The reaction Ru(PhEt)(Et-chd) → Ru(PhEt)* + Et-chd (Ru(PhEt)(Et-chd) = (1-ethyl-1,4-cyclohexadiene)(ethylbenzene)ruthenium) on amorphous Al₂O₃ bearing 7.2 fluorine atoms per square nanometer (1.11 nm² cell) was studied in rev-vdW-DF2//r2SCAN+rVV10 (remark: r2SCAN+rVV10 missed its lab check on barriers; a higher saddle may lie on the way; a lower path may exist; crowded by its periodic images; one patch of a glass that a learned potential made; the saddle may be that of another motion; the slab has a lower form), where its E_TS − E_IS, with the adsorbed state as initial state (IS) equals 2.22 eV and its TS energy relative to separated reactants equals 0.92 eV.

The reaction Mo(PhEt)(PhEt·H)* + H2 → MoH(PhEt)(PhEt·H)* + H* (with that H on an atom that held the fragment, and then MoC16H22 leaves to the gas) on a-SiO₂ (4.1 OH/nm²) bearing O-Mo(PhEt)(PhEt·H)* formed by O-H* + Mo(PhEt)2 → O-Mo(PhEt)(PhEt·H)* (1.45 nm² cell) was studied in ωB97M-V//r2SCAN+rVV10 (remark: not checked against measurements; a lower path may exist; an approximate top, which may be no true saddle; one patch of a glass that a learned potential made; the precursor's own reaction is doubtful; the saddle covers only part of the step; the slab has a lower form), where its E_TS − E_IS, with the adsorbed state as initial state (IS) equals 1.00 eV and its TS energy relative to separated reactants equals 0.91 eV.

The reaction RuO4 → RuO3* + O* on bare TiC(100) (1.21 nm² cell) was studied in r2SCAN+rVV10 (remark: this method missed its lab check on barriers; a structure isn't fully relaxed), where its E_TS − E_IS, with the adsorbed state as initial state (IS) equals 1.10 eV and its TS energy relative to separated reactants equals -3.31 eV.

The reaction O-H* + HfCp(NMe2)3 → O-Hf(C5H5)(NMe2)2* + HNMe2 (HfCp(NMe2)3 = (cyclopentadienyl)tris(dimethylamido)hafnium) on Si(100)-(2×1) surface with one OH and one H per dimer and all OH groups aligned on one side of the row (1.18 nm² cell) was studied in ωB97M-V//r2SCAN+rVV10 (remark: r2SCAN+rVV10 missed its lab check on barriers), where its E_TS − E_IS, with the adsorbed state as initial state (IS) equals 0.12 eV and its TS energy relative to separated reactants equals -0.94 eV.

Within r2SCAN+rVV10, the reaction Ru(EtCp)* + H2 → RuH(EtCp)* + H* (with that H on an atom that held the fragment) on β-Si3N4(0001) with 6.0 OH and 6.0 NH per nm², carrying the product of O-H* + Ru(EtCp)(NC4H4) → O-Ru(EtCp)* + pyrrole (1.50 nm² cell) (remark: not checked against measurements; the slab has a lower form) is found to have an E_TS − E_IS, with the adsorbed state as initial state (IS) of 1.04 eV, a TS energy relative to separated reactants of 0.42 eV and a ΔE_r for forming the adsorbed products from the non-interacting reactants of -0.19 eV.

Within optB88-vdW//r2SCAN+rVV10, the reaction Ru(PhEt)(Et-chd) → C16H21Ru* + H* (by C-H scission, and then H2O leaves to the gas, taking the surface's OH with it; Ru(PhEt)(Et-chd) = (1-ethyl-1,4-cyclohexadiene)(ethylbenzene)ruthenium) on Co native oxide surface model: wurtzite CoO(0001), 5.7 OH/nm², all bridging (1.40 nm² cell) (remark: r2SCAN+rVV10 missed its lab check on barriers; a lower path may exist; crowded by its periodic images; this method nearly closes the oxide's gap) is found to have an E_TS − E_IS, with the adsorbed state as initial state (IS) of 1.37 eV.

Within optB88-vdW//r2SCAN+rVV10, the reaction Mo(CO)2(NO)* + H2 → Mo(CO)(NO)(H2)* + CO on amorphous TiO2 with 4.1 OH per nm², carrying the product of O-H* + Mo(MeCp)(CO)2(NO) → O-Mo(CO)2(NO)* + MeCpH (1.46 nm² cell) (remark: not checked against measurements; one patch of a glass that a learned potential made) is found to have an E_TS − E_IS, with the adsorbed state as initial state (IS) of 2.01 eV, a TS energy relative to separated reactants of 1.67 eV, a ΔE_r for forming the adsorbed products from the non-interacting reactants of 1.28 eV, a reaction energy between isolated reactants and isolated products of 1.42 eV and a gaseous product desorption energy of 0.14 eV.

The reaction C2H5S* → C2H4 + SH* at a full inhibitor layer of diethyl disulfide (bound by Et2S2 → 2 C2H5S*; 2.5 per nm²) on bare Ru(0001) slab (1.57 nm² cell) was studied in optB88-vdW//r2SCAN+rVV10 (remark: r2SCAN+rVV10 missed its lab check on layers' densities and losses; a higher saddle may lie on the way; the saddle may be that of another motion), where its activation energy equals 1.49 eV.

Within optB88-vdW//r2SCAN+rVV10, the reaction RuEt(CO)2* + H2 → RuH(CO)2* + C2H6 on hydroxylated monoclinic ZrO2(-111), with 4.5 bridging OH per nm², carrying the product of O-H* + RuCpEt(CO)2 → O-RuEt(CO)2* + CpH (1.33 nm² cell) (remark: not checked against measurements; a higher saddle may lie on the way; the reference surface relaxed to a lower form) is found to have an E_TS − E_IS, with the adsorbed state as initial state (IS) of 0.75 eV and a TS energy relative to separated reactants of 0.64 eV.

Within r2SCAN+rVV10, the reaction O-H* + HfCl4 → O-HfCl3* + HCl on aminated m-HfO₂(001) slab carrying bridge-bonded NH₂ (3.8 nm⁻²) and bridge-bonded OH (3.8 nm⁻²) (1.06 nm² cell) (remark: this method missed its lab check on barriers; the slab has a lower form) is found to have an E_TS − E_IS, with the adsorbed state as initial state (IS) of 1.17 eV and a TS energy relative to separated reactants of -1.23 eV.

The reaction Cu(dmap)2 → C10H23CuN2O2* + H* (by C-H scission; Cu(dmap)2 = bis(1-dimethylamino-2-propoxo)copper) on bare Cu(111) slab (1.48 nm² cell) was studied in optB88-vdW//r2SCAN+rVV10 (remark: r2SCAN+rVV10 missed its lab check on barriers; a lower, reacted state exists), where its E_TS − E_IS, with the adsorbed state as initial state (IS) equals 1.00 eV.

Within r2SCAN+rVV10, the reaction C2H3O2* + H2 → AcOH + H* at a full inhibitor layer of acetic acid (bound by AcOH → C2H3O2* + ½ H2; 7.2 per nm²) on bare Pt(111) (1.67 nm² cell) (remark: this method missed its lab check on layers' densities and losses; a bond of the adsorbed molecule is much longer than in the gas) is found to have an E_TS − E_IS, with the adsorbed state as initial state (IS) of 0.27 eV.

Within rev-vdW-DF2//r2SCAN+rVV10, the reaction C8H20NSi* + H2O → SiMe2(nBu)(NMe2) + OH* at a full inhibitor layer of butyl(dimethylamino)dimethylsilane (bound by SiMe2(nBu)(NMe2) → SiC8H20N* + ½ H2; 2.0 per nm²) on bare W(110) slab (1.48 nm² cell) (remark: r2SCAN+rVV10 missed its lab check on layers' densities and losses; a higher saddle may lie on the way) is found to have an E_TS − E_IS, with the adsorbed state as initial state (IS) of 0.73 eV and a TS energy relative to separated reactants of 0.60 eV.

Within RPBE//r2SCAN+rVV10, the reaction Hf(OtBu)4 → Hf(OtBu)3* + OtBu* (Hf(OtBu)4 = tetrakis(tert-butoxo)hafnium) on pristine TiN(100) (1.78 nm² cell) (remark: r2SCAN+rVV10 missed its lab check on barriers; crowded by its periodic images) is found to have an E_TS − E_IS, with the adsorbed state as initial state (IS) of 1.18 eV and a TS energy relative to separated reactants of 2.93 eV.

Within r2SCAN+rVV10, the reaction MoO2Cl2 → MoO2Cl* + Cl* at a full inhibitor layer of bis(dimethylamino)dimethylsilane (bound by SiMe2(NMe2)2 → SiC4H12N* + C2H6N*; 1.3 per nm²), less one molecule per cell, on bare cubic TaN(100), distorted (1.54 nm² cell) (remark: not checked against measurements; the ideal slab's distortion is peculiar to this cell) is found to have an E_TS − E_IS, with the adsorbed state as initial state (IS) of 0.43 eV.

The reaction C5H4N* + H2 → pyridine + H* at a full inhibitor layer of pyridine (bound by pyridine → C5H4N* + H*; 3.8 per nm²) on clean C54-TiSi₂(001) surface (1.57 nm² cell) was studied in rev-vdW-DF2//r2SCAN+rVV10 (remark: r2SCAN+rVV10 missed its lab check on layers' densities and losses; a higher saddle may lie on the way; other bonds change too; the slab has a lower form), where its E_TS − E_IS, with the adsorbed state as initial state (IS) equals 1.33 eV and its TS energy relative to separated reactants equals 1.19 eV.

Within r2SCAN+rVV10, the reaction C2H5O* → C2H5* + O* at a full inhibitor layer of ethanol (bound by EtOH → C2H5O* + ½ H2; 5.9 per nm²) on bare Mo(110) slab (1.54 nm² cell) (remark: this method missed its lab check on layers' densities and losses; the reference surface relaxed to a lower form; the top and products are at different molecules of the layer) is found to have an activation energy of 0.86 eV.

Within r2SCAN+rVV10, the reaction Mo(PhEt)(PhEt·H)* + H2 → MoH(PhEt)(PhEt·H)* + H* (with that H on an atom that held the fragment) on a-Ta₂O₅ (4.7 OH/nm²) bearing O-Mo(PhEt)(PhEt·H)* formed by O-H* + Mo(PhEt)2 → O-Mo(PhEt)(PhEt·H)* (1.27 nm² cell) (remark: not checked against measurements; a higher saddle may lie on the way; a lower path may exist; includes a rearrangement of the surface; one patch of a glass that a learned potential made; the adsorbed and transition states count from slightly different forms of the surface; the precursor's own reaction is doubtful; the reference surface isn't in its lowest form; the slab has a lower form; the surface rearranged as it relaxed) is found to have an E_TS − E_IS, with the adsorbed state as initial state (IS) of 1.36 eV.

The reaction Ru(EtCp)2 → Ru(EtCp)* + EtCp* (with further changes of bonds; Ru(EtCp)2 = bis(ethylcyclopentadienyl)ruthenium) on Ge(100)-(2×1) with H-Ge-Ge-H surface dimers (one H per dimer atom) (1.28 nm² cell) was studied in optB88-vdW//r2SCAN+rVV10 (remark: r2SCAN+rVV10 missed its lab check on barriers; a lower path may exist; other bonds change too), where its E_TS − E_IS, with the adsorbed state as initial state (IS) equals 2.97 eV and its TS energy relative to separated reactants equals 2.11 eV.

Within HSE06-D3(BJ)//r2SCAN+rVV10, the reaction Cl* + SiH3Cl → H* + SiH2Cl2 on Si₀.₅Ge₀.₅(100)-2×1 surface with one chlorine atom bonded to each end of every dimer (1.22 nm² cell) (remark: r2SCAN+rVV10 missed its lab check on barriers; one random arrangement of the alloy) is found to have an E_TS − E_IS, with the adsorbed state as initial state (IS) of 1.40 eV and a TS energy relative to separated reactants of 1.14 eV.

The reaction C5H13O3Si* + H2 → C5H14O3Si + H* at a full inhibitor layer of trimethoxy(propyl)silane (bound by Si(nPr)(OMe)3 + H* → SiC5H13O2* + CH4O; 2.0 per nm²) on amorphous WO₃ surface bearing 4.1 OH groups per square nanometer, a model of the native oxide on W metal (1.46 nm² cell) was studied in ωB97M-V//r2SCAN+rVV10 (remark: r2SCAN+rVV10 missed its lab check on layers' densities and losses; one patch of a glass that a learned potential made; the adsorbed and transition states count from slightly different forms of the surface; the reference surface relaxed to a lower form), where its E_TS − E_IS, with the adsorbed state as initial state (IS) equals 2.27 eV.

The reaction C6H11O* + H2 → C6H12O + H* at a full inhibitor layer of 3-hexyne (bound by hexyne + H* → C6H11*; 2.7 per nm²) on amorphous MoO₃, OH coverage 4.1 nm⁻² (native MoOx model) (1.46 nm² cell) was studied in rev-vdW-DF2//r2SCAN+rVV10 (remark: r2SCAN+rVV10 missed its lab check on layers' densities and losses; one patch of a glass that a learned potential made), where its E_TS − E_IS, with the adsorbed state as initial state (IS) equals 2.33 eV, its TS energy relative to separated reactants equals 2.24 eV, its ΔE_r for forming the adsorbed products from the non-interacting reactants equals 1.16 eV, its reaction energy between isolated reactants and isolated products equals 1.68 eV and its gaseous product desorption energy equals 0.52 eV.

Within r2SCAN+rVV10, the reaction O-H* + Ru(EtCp)2 → O-Ru(EtCp)* + EtCpH (Ru(EtCp)2 = bis(ethylcyclopentadienyl)ruthenium) at a full inhibitor layer of bis(dimethylamino)dimethylsilane (bound by SiMe2(NMe2)2 + H* → SiC4H12N* + C2H7N; 1.9 per nm²), less one molecule per cell, on Ru(0001) surface covered by disordered RuO₂ with 3.8 OH/nm² (Ru native-oxide model) (1.57 nm² cell) (remark: not checked against measurements; its electronic state is in doubt; one patch of a glass that a learned potential made) is found to have an E_TS − E_IS, with the adsorbed state as initial state (IS) of 1.49 eV.

The reaction Ru(EtCp)2 → C14H17Ru* + H* (by C-H scission; Ru(EtCp)2 = bis(ethylcyclopentadienyl)ruthenium) at a full inhibitor layer of (dimethylamino)trimethylsilane (bound by SiMe3(NMe2) → SiC4H12N* + CH3*; 1.1 per nm²) on bare WC(0001), ending in W (0.88 nm² cell) was studied in optB88-vdW//r2SCAN+rVV10 (remark: not checked against measurements; an unconfirmed saddle; crowded by its periodic images), where its E_TS − E_IS, with the adsorbed state as initial state (IS) equals 0.93 eV.

The reaction Si-H* + HfCp(NMe2)3 → Si-Hf(C5H5)(NMe2)2* + HNMe2 (HfCp(NMe2)3 = (cyclopentadienyl)tris(dimethylamido)hafnium) on fully H-covered 4H-SiC(0001) with one adatom on each top Si site (0.98 nm² cell) was studied in rev-vdW-DF2//r2SCAN+rVV10 (remark: r2SCAN+rVV10 missed its lab check on barriers; from a constrained structure, not a true saddle; on the hexagonally stacked one of this polytype's two terraces), where its E_TS − E_IS, with the adsorbed state as initial state (IS) equals 1.74 eV and its TS energy relative to separated reactants equals 1.16 eV.

Within r2SCAN+rVV10, the reaction Ru(tmm)(CO)3 → Ru(CO)3* + tmm* (Ru(tmm)(CO)3 = tricarbonyl(trimethylenemethane)ruthenium) on pristine NiAl(110) (0.92 nm² cell) (remark: this method missed its lab check on barriers; a higher saddle may lie on the way; the adsorbed molecule has a nearly broken bond; the saddle covers only part of the step; the saddle may be that of another motion) is found to have an E_TS − E_IS, with the adsorbed state as initial state (IS) of 0.72 eV.

The reaction C4H9S* → C4H9* + S* at a full inhibitor layer of butanethiol (bound by BuSH → C4H9S* + ½ H2; 5.7 per nm²) on bare Ir(111) slab (1.59 nm² cell) was studied in RPBE//r2SCAN+rVV10 (remark: r2SCAN+rVV10 missed its lab check on layers' densities and losses), where its activation energy equals 0.93 eV.